Simulation summary

r2SCAN ΔSCF on r2SCAN+rVV10 geometries predicts that a surface Si atom (bonded to 2 Si, and to O of the adsorbate; 1.4 Å below the adsorbate-free surface's top heavy atom) beside intact adsorbed MoO2Cl2 on F-covered Si(100)-p(2×1) with all dimers doubly occupied (one F per dimer Si) (adsorption density 0.85 nm⁻²) (remark: its lab check passed, but had no case like this; a bond of the surface opens) has a core-level Si 2p3/2 binding energy (from the vacuum level of the adsorbate-free surface, calibrated to one measured line) of 106.14 eV, a core-level Si 2p3/2 binding-energy shift (relative to the substrate's own line) of 0.60 eV, an initial-state part of the Si 2p3/2 shift (relative to the substrate's own line) of 0.28 eV and a final-state (screening) part of the Si 2p3/2 shift (relative to the substrate's own line) of 0.32 eV.